compound; case; theory; remark; result
4H-CSi; O atom occupying a C lattice site complexed with a S atom occupying a C lattice site, minimum-energy configuration at every charge state; HSE06 hybrid DFT; "its two charges lie on unlike sites or axes; a charge isn't stable at this strain; not checked against measurements"; Fermi level above EV at which the stable charge state changes between +2 and +1, with +2% biaxial strain in the (001) plane 2.428 eV
initially clean Rh(100) after adsorption of 10.5 I atoms per nm²; reaction HI(g) → I(surface) + 1/2 H2(g), A = 1.15 nm² per surface cell; rev-vdW-DF2//r2SCAN+rVV10; "r2SCAN+rVV10 missed its lab check; a rebuilt layer, which a real surface needn't reach; r2SCAN+rVV10's magnetism here may be an artefact"; average reaction energy from zero to this coverage -1.56 eV
GaN; Mn atom occupying a Ga lattice site complexed with the Ga vacancy, charge +2, spin 5/2, about Cs symmetry, nucleus: N with 3 Ga at 1.93 Å, 3.89 Å from the atom with the most spin, mean of 2 alike; DD-PBE0 on HSE06 geometries; "a state with opposed spins is lower; the ground state is unsure"; "¹⁴N isotropic hyperfine coupling constant 6.34 MHz; axial part b of the ¹⁴N hyperfine interaction (A∥ = a_iso + 2b) 7.76 MHz; ¹⁴N NQCC 4.43 MHz; Voronoi atomic spin population ρ 0.867 electrons"
interstitial hydrogen near the interfaces of SiO2 with the two polar faces of 4H-SiC (model 3); 4H-SiC (0001) Si-face/SiO2, interface 1, 4.9 Å into the 4H-SiC, charge +1 bonded to 1 C and 1 Si, charge -1 bonded to 3 Si; HISS; "one site in one model; shallow levels aren't counted"; "stable charge state at the VBM of 4H-SiC 1 e; stable charge state at the CBM of 4H-SiC -1 e"